Computed values

Task: estimate the HSE06 on r²SCAN geometries result for an O atom (neighbours Ga at 1.98 Å (which has 5 O), In at 2.19 Å (4 O), In at 2.21 Å (5 O), In at 2.23 Å (5 O); 2.47 Å from the defect) at an O vacancy holding two H (charge 0; as two H on metals; the missing O was bonded to 2 In and 1 Ga; nearest metals Ga at 1.8 Å, In at 2.3 Å, In at 2.4 Å, Ga at 3.2 Å and Ga at 3.4 Å) in underdense amorphous InGaZnO4 of density 5.24 g/cm³ (remark: such values missed their lab check; a learned potential made the glass).
Answer: electric quadrupole coupling constant C_Q of the O-17 nucleus 1.19 MHz and asymmetry parameter of the nuclear quadrupole interaction 0.61

Task: estimate the transition-state theory on HSE06-D3(BJ)//r²SCAN+rVV10 result for the reaction [C4H9O3P]H* + HfCl4 → [C4H9O3P]HfCl3* + HCl at a full inhibitor layer of butylphosphonic acid (bound by BuPO3H2 + OH* → PC4H10O3* + H2O; 3.4 per nm²) on amorphous SiO2 surface with an OH density of 4.1 nm⁻² (1.45 nm² slab cell, gas phase at 10 Pa) (remark: not checked against measurements; a chelated product may be lower; an unconfirmed saddle; one patch of a glass that a learned potential made; the slab has a lower form; with estimated vibrations).
Answer: log10 of the rate constant of the reverse reaction in s⁻¹ at 250 °C 11.7

Task: estimate the RPBE-D3//r²SCAN+rVV10 result for PH3 on clean β-Si3N4(0001) (associative (non-dissociative) adsorption at 0.67 nm⁻²) (remark: not checked against measurements; the surface is metastable, as it has a lower form; at best metastable, as a reacted form is lower in r2SCAN+rVV10).
Answer: adsorption energy, defined as E(adsorbate/surface) − E(surface) − E(free adsorbate) -1.64 eV

Q: What does rev-vdW-DF2//r²SCAN+rVV10 give for the reaction Cl* + SiH2Cl2 → H* + SiHCl3 on Si0.5Ge0.5(100)(2×1) at 1 ML Cl coverage (one Cl on each dimer atom) (1.22 nm² periodic slab model) (remark: not checked against measurements; one random arrangement of the alloy)?
A: The reaction energy with the products still adsorbed, referenced to the separated reactants is -0.53 eV, the reaction energy from the separated reactants to the separated products is -0.25 eV and the E_des of the gaseous product is 0.28 eV.

Q: What does PBE0-D3(BJ) give for gaseous Li(dmae) (dmae: 2-dimethylaminoethoxo)?
A: The μ is 5.48 D, the E(HOMO) is -5.35 eV, the calculated HOMO–LUMO gap is 4.72 eV, the E_ZPVE is 379.7 kJ mol⁻¹, the S⦵(298 K) is 359 J/(mol K) and the harmonic frequency of the strongest IR band is 1164 cm⁻¹.

Task: estimate the ωB97M-V//ωB97X-D3(BJ) result for gas-phase SiCl2(NiPr2) fragmentation yielding SiCl2 and NiPr2 (remark: not checked against measurements).
Answer: bond dissociation energy (BDE) at 0 K 2.04 eV

Q: What does ωB97M-V//ωB97X-D3(BJ) give for gaseous GaMe2(OEt) (name: ethoxodimethylgallium) (remark: not checked against measurements; the ion is at best metastable)?
A: The EA_ad is -0.01 eV and the VDE (anion) is 0.93 eV.

Task: estimate the DFT (r2SCAN) result for interstitial Si in C in Fd-3m (defect charge -1, spin magnetic moment 1 μ_B).
Answer: smallest eigenvalue of the on-site force-constant matrix of Si 46.5 eV/Å², intermediate principal value of the onsite force-constant tensor Φ_ii of the silicon atom 47.9 eV/Å² and maximum principal value of the onsite force-constant tensor Φ_ii of the silicon atom 72.3 eV/Å²